Computed values

[HSE06+D3] monoclinic KSnFBr2 (space group P21/m, monoclinic), 2D sheet, 1L: VBM depth below vacuum = 6.5 eV
[DFT (r2SCAN)] monoclinic ordered Hf0.5Zr0.25Ti0.25Se2 (space group P2/m, monoclinic), 2D sheet, number of layers: 2: VBM depth below vacuum = 5.7 eV
[HISS] CdClI (space group P21/m), sheet, 2 layers: VBM depth below vacuum = 7.4 eV
[TM] Ca4GeS5, (100) thin film, ca. 9 Å thick, in the ordered crystal's own setting, outermost Ca sites occupied by Zn: VBM depth below vacuum = 5.4 eV
[hybrid DFT (HSE06)] triclinic ordered In0.5Al0.5As0.25Sb0.75(010) (space group P1, triclinic), 6.6 Å thin film: VBM depth below vacuum = 5.2 eV
[SCAN] monoclinic AcLaS4(010) (space group Cm, monoclinic), 7.7 Å thin film: VBM depth below vacuum = 4.5 eV
[optB86b-vdW] BeSnSb2, (110) thin film, ca. 11 Å thick, in the ordered crystal's own setting, outermost Sb sites occupied by As: VBM depth below vacuum = 4.8 eV
[rVV10] monoclinic ordered InSbSe1.5Te1.5 (space group C2/m, monoclinic), 2D sheet, number of layers: 2: VBM depth below vacuum = 5.3 eV
[hybrid DFT (HSE06)] monoclinic Zn2ZrF8(110) (space group C2/m, monoclinic), 11.2 Å thin film: VBM depth below vacuum = 10.2 eV
[hybrid DFT (HSE06)] germanium ditelluride, (001) thin film, about 12 Å thick, with sulfur in place of the outermost tellurium: VBM depth below vacuum = 5.5 eV
[DFT (PBEsol)] tetragonal La2Hf2O5Se2(101) (space group I4/mmm, tetragonal), 12.0 Å thin film: VBM depth below vacuum = 4.1 eV
[r2SCAN+D3(BJ)] monoclinic LiBaGaP2(001) (space group C2/m, monoclinic), 8.3 Å thin film: VBM depth below vacuum = 3.1 eV